- hydroxylated α-cristobalite SiO<sub>2</sub>(101) (single silanols, 4.9 OH/nm²), band of the Hf-O stretch of OH bonded to Hf (mixed with the bend of OH bonded to Hf; the lower in wavenumber of 2 such; 2 modes per cell) at the reacting site before the step Hf-O-H* + ZrCl4 → Hf-O-ZrCl3* + HCl (earlier: HfCl4 binds at O-H and loses Cl as HCl, then H2O replaces the grafted group's Cl with OH, releasing HCl (three times)), A<sub>cell</sub> = 1.6 nm²: DFT (PBEsol) (remark: not checked against measurements) infrared intensity (per cell, field normal to the surface) 2.2 km/mol
- Si dangling bond with back-bonds to two Si and one Ge near the interface between the HfO<sub>2</sub>/SiO<sub>2</sub> bilayer and Si<sub>0.5</sub>Ge<sub>0.5</sub>(001) pseudomorphic to Si, 0.6 Å into the Si0.5Ge0.5 from interface 4, the lower (001) face of Si0.5Ge0.5 against SiO2, total charge +1, reaction: Si-H + H in a bond of the channel → bare Si + H2: DFT (r2SCAN) (remark: one path at one site in one model; a lower spin state wasn't relaxed; the same calculation in HSE06 missed its lab check) energy of the initial state relative to the neutral dangling bond alone, H2 in the gas and a hole at the valence edge of Si0.5Ge0.5 0.44 eV, energy of the transition state relative to the neutral dangling bond alone, H2 in the gas and a hole at the valence edge of Si0.5Ge0.5 1.17 eV, energy of the final state relative to the neutral dangling bond alone, H2 in the gas and a hole at the valence edge of Si0.5Ge0.5 0.65 eV
- monoclinic HfO<sub>2</sub> [P2<sub>1</sub>/c], (Sn<sub>Hf</sub> + Ti<sub>Hf</sub>) complex, charge -1, spin 1/2, about C1 symmetry, nucleus: Hf with 7 O at 2.05 to 2.25 Å, 3.38 Å from the atom with the most spin: PBEsol on HSE06 geometries (remark: hardly checked against measurements for such a metal; the isotropic part lacks core polarization) isotropic ¹⁷⁷Hf hyperfine coupling a 10.6 MHz, axial ¹⁷⁷Hf hyperfine coupling b (A∥ = a + 2b) -0.34 MHz
- Mo2C [Pbcn], cleavage on the (001) plane, ζ-Fe2N-type structure, axes a < c < b, a cut that shares one atomic plane's atoms between the two sides, with C outermost on both sides: DFT (r2SCAN) (remark: not checked against measurements) relaxed work of separation (both faces together, in the 1×1 cell) 6.56 J/m²
- the gas-phase protolysis GeH2(NH2)2 + NH3 → GeH(NH2)3 + H2: PBE0-D3(BJ)//ωB97X-D3(BJ) reaction enthalpy at 298 K -10.1 kJ/mol
- Al<sub>2</sub>MgO<sub>4</sub> spinel [Fd-3m], point defect Ag<sub>i</sub>: DD-RSH-CAM distance from the Ag atom to its nearest neighbour, O (charge +5) 1.94 Å, distance from the Ag atom to its nearest neighbour, O (charge +3) 2.05 Å, distance from the Ag atom to its nearest neighbour, O (charge +2) 1.97 Å, distance from the Ag atom to its nearest neighbour, O (charge +1) 2.01 Å, distance from the Ag atom to its nearest neighbour, O (charge -1) 2.17 Å
- HCOOH* → HCOO* + H* on Rh(111) already carrying 3.0 × 10¹⁴ CH<sub>2</sub>CHCH<sub>2</sub>/cm², lateral cell area: 1.01 nm²: harmonic transition-state theory on optB88-vdW//rev-vdW-DF2 (remark: the same calculation in rev-vdW-DF2 missed its lab check on clean surfaces' barriers; any barrier to entering the layer is left out) log10 of the reaction probability per collision from the gas (300 °C, if the layer doesn't block it) 0.0
- amorphous Ga-Zn oxide (Ga:Zn = 1:2), 84 O atoms, defect-free, quenched sample 3: DFT (r2SCAN) (remark: not checked against measurements; a learned potential made the glass) mean initial-state O 1s binding-energy shift (of the 14 bonded to 2 Ga and 1 Zn, relative to the mean of all) 0.11 eV, mean initial-state O 1s binding-energy shift (of the 6 bonded to 2 Ga and 2 Zn, relative to the mean of all) 0.35 eV, mean initial-state O 1s binding-energy shift (of the 3 bonded to 3 Ga, relative to the mean of all) 0.55 eV, mean initial-state O 1s binding-energy shift (of the 17 bonded to 1 Ga and 2 Zn, relative to the mean of all) -0.38 eV, mean initial-state O 1s binding-energy shift (of the 31 bonded to 1 Ga and 3 Zn, relative to the mean of all) 0.14 eV, mean initial-state O 1s binding-energy shift (of the 3 bonded to 3 Zn, relative to the mean of all) -0.72 eV
- non-crystalline In–Ga–Zn oxide with [In]:[Ga]:[Zn] = 2:3:1, O atom (bonded to 2 In and 1 Ga; 3.39 Å from the defect) at an O vacancy holding one H (charge +1; as H on metal; the missing O was bonded to 1 In and 2 Ga; nearest metals Ga at 1.8 Å, In at 2.2 Å, Ga at 2.5 Å, Ga at 3.4 Å and Ga at 3.8 Å): DFT (r2SCAN) (remark: not checked against measurements; a learned potential made the glass; without the cell's charged background, about 0.2 eV higher per unit of positive charge; with the core hole its sign may differ) initial-state O 1s binding-energy shift (relative to its element's mean in the defect-free film) 0.14 eV, initial-state O 1s binding-energy shift (relative to the same atom without the defect) -0.16 eV
- bare Al(111) slab, C atom (in C12H10Co2O6; bonded to H, C and 2 Co) of reacted dicobalt hexacarbonyl tert-butylacetylene (rearranged), surface coverage 0.91 nm⁻²: r2SCAN ΔSCF on r2SCAN+rVV10 geometries (remark: not checked against measurements; other products may be lower; a charge-transfer final state, so the main line may lie higher) core-level C 1s binding-energy shift (relative to C bonded to H, C and 2 Co in gaseous CCTBA, after adding the adsorbate-free surface's work function) -2.08 eV, final-state (screening) part of the C 1s shift (relative to C bonded to H, C and 2 Co in gaseous CCTBA, after adding the adsorbate-free surface's work function) -1.85 eV
- HfSiO4 [I41/amd], N on O's site next to Ti on Hf's site, charge -1, atom: Ti with 1 N at 1.83 Å and 7 O at 2.08 to 2.49 Å, part of the defect: DFT (r2SCAN) Bader charge of Ti (ground state) 2.28 e
- hydroxylated m-ZrO<sub>2</sub>(-111) slab with 4.5 bridge-bonded OH per nm² of surface, surface Zr atom (bonded to 6 O, and to O of the adsorbate; 1.6 Å below the adsorbate-free surface's top heavy atom) beside intact adsorbed butanal, surface coverage 0.75 nm⁻²: r2SCAN ΔSCF on r2SCAN+rVV10 geometries (remark: its lab check passed, but had no case like this; a bond of the surface opens; less sure for a transition metal in a compound) core-level Zr 3d5/2 binding-energy shift (relative to the substrate's own line) -0.06 eV, initial-state part of the Zr 3d5/2 shift (relative to the substrate's own line) -0.17 eV, final-state (screening) part of the Zr 3d5/2 shift (relative to the substrate's own line) 0.11 eV
- reaction Al(N(CH3)2)(EtCp)* → Al(EtCp)* + N(CH3)2* on Al-terminated Ni2Al3(10-11): harmonic transition-state theory on rev-vdW-DF2 (remark: this method missed its lab check on barriers) log10 of the forward rate constant in s⁻¹ (200 °C) 5.8, log10 of the forward rate constant in s⁻¹ (300 °C) 7.1, log10 of the forward rate constant in s⁻¹ (400 °C) 8.0, log10 of the backward rate constant in s⁻¹ (300 °C, per site at unit coverages) 5.8
- α-Al<sub>2</sub>O<sub>3</sub>, (Mg<sub>Al</sub> + Zn<sub>Al</sub>) complex, spin-3/2 center with charge +1 and roughly C1 symmetry: hybrid DFT (HSE06) net spin on all the Al atoms -0.05 electrons, net spin on all the Mg atoms 0.01 electrons, net spin on all the O atoms 2.90 electrons, net spin on all the Zn atoms 0.15 electrons
- bare ruthenium (0001) substrate, gain peak (mostly the umbrella of CH3 bonded to three Ru) in the infrared difference spectrum (after less before, reacting groups only, field normal to the surface, 20 cm-1 line width) of the step InMe3 → InMe2* + Me*, A<sub>cell</sub> = 1.0 nm²: r2SCAN+rVV10 (remark: such values missed their lab check in r2SCAN+rVV10; the product may have lower forms) harmonic wavenumber 1184 cm-1
- 4H-SiC [P63mc], S on C's site next to interstitial N, on the hexagonal site of C, net spin 0 μB at charge +1 and 1 μB at charge 0, in a metastable form at charge 0: HSE06 + one-dimensional multiphonon theory (remark: one charge is never the lowest (negative U); from an extrapolated curve; near or past the s-wave limit, so it only shows fast capture; such values missed their lab check badly, and real capture can be far faster) direct multiphonon capture cross-section at 300 K (electron capture at charge +1) 2.7e-13 cm², direct multiphonon capture cross-section at 150 K (electron capture at charge +1) 5.7e-13 cm², direct multiphonon capture cross-section at 450 K (electron capture at charge +1) 1.7e-13 cm², direct multiphonon capture coefficient at 300 K (electron capture at charge +1) 5.4e-06 cm³/s, activation energy of the capture cross-section near 300 K (electron capture at charge +1) -0.03 eV
- hexagonal La<sub>2</sub>O<sub>3</sub>, (Y<sub>La</sub> + Y<sub>La</sub>) complex, most favourable atomic arrangement for each defect charge: DFT (r2SCAN) (remark: the supercell may bias an open shell's anisotropy; not checked against measurements) lowest principal value of the elastic dipole (positive if it expands the crystal) (charge +1, Fermi level at the valence band top) -13.1 eV, middle principal value of the elastic dipole (positive if it expands the crystal) (charge +1, Fermi level at the valence band top) -9.2 eV, highest principal value of the elastic dipole (positive if it expands the crystal) (charge +1, Fermi level at the valence band top) -6.0 eV
- GaP, point defect Rh<sub>Ga</sub>: DD-RSH-CAM (remark: a charge may not be stable) highest stable charge 2 e
- adsorbate-free Ag(111) surface, ordered monolayer of the thiol C11H25NS (R-SH → RS* + ½ H2, R = 11-aminoundecyl), 1-molecule cell, 4.63 molecules/nm²: BEEF-vdW on rev-vdW-DF2 geometries (remark: not checked against measurements; without the metal adatoms that real thiolates bind) reaction energy per molecule (from the uncoated surface and the gas, negative if favourable) -1.09 eV
- amorphous In-Zn-O with In:Zn = 2:1, O atom (bonded to 3 In and 1 Zn at 1.94 to 2.21 Å), quenched, defect-free, sample ID 6: HSE06 on r2SCAN geometries (remark: such values missed their lab check; a learned potential made the glass) quadrupole coupling C_Q of ¹⁷O -2.31 MHz
- Li solute at the Σ5(310)[001] STGB in fcc Cu, 1 solute atom per 0.81 nm²: DFT (PBEsol) (remark: the same calculation in r2SCAN missed its lab check) segregation energy from a substitutional site in bulk Cu (negative if bound) (most stable site) -0.44 eV
- W(110) bearing 0.9 terrace Cl per nm², etch step *WO + *Cl → WOCl(g) (the W is an adatom, and takes Cl from the terrace), A = 1.13 nm² per surface cell: transition-state theory on r2SCAN+rVV10 (remark: not checked against measurements; a higher saddle may lie on the way; the products lie above the transition state; the saddle may be that of another motion) log10 of the rate constant of crossing the barrier in s⁻¹ (25 °C) 8.9, log10 of the rate constant of crossing the barrier in s⁻¹ (250 °C) 10.6, log10 of the rate constant of crossing the barrier in s⁻¹ (600 °C) 11.5
- ZrN [Fm-3m], yttrium diffusion by exchange with a vacancy, Zr-site species + V_Zr pair, chemical-potential range cut off by elemental precipitation or spontaneous vacancies, stability against other compounds not imposed: RPBE on r2SCAN geometries (remark: the same calculation in r2SCAN missed its lab check; diffusion in real samples may be far faster) activation energy of diffusion with equilibrium vacancies (Zr-rich) 6.03 eV, activation energy of diffusion with equilibrium vacancies (N-rich) 4.06 eV
- beta-Ga<sub>2</sub>O<sub>3</sub> [C2/m], (F<sub>O</sub> + Fe<sub>Ga</sub>) complex, charge 0, spin 2, on the O site with 3 Ga at a mean 1.91 Å and the Ga site with 6 O at a mean 2.00 Å, about C1 symmetry, nucleus: O with 3 Ga at 1.86 to 2.01 Å and 1 Fe at 2.19 Å, 2.19 Å from the atom with the most spin, mean of 2 alike: r2SCAN on HSE06 geometries (remark: the sign means little, as η is near 1) quadrupole coupling eQVzz/h of ¹⁷O -3.00 MHz